DFT results

Within r2SCAN meta-GGA, cubic KPdCrF₆ (F4̄3m, #216) is found to have a volume of 15 Å³ per atom.

Within r2SCAN+U, trigonal NaCoFeF₆ (P312, #149) is found to have a volume of 12 Å³ per atom.

Within r2SCAN meta-GGA, orthorhombic Ba₅(BO₃)₃Cl (C222₁, #20) is found to have a volume of 17 Å³ per atom.

RhPdAl2 (P4/mmm) was studied in r2SCAN meta-GGA, where its volume equals 14 Å³ per atom.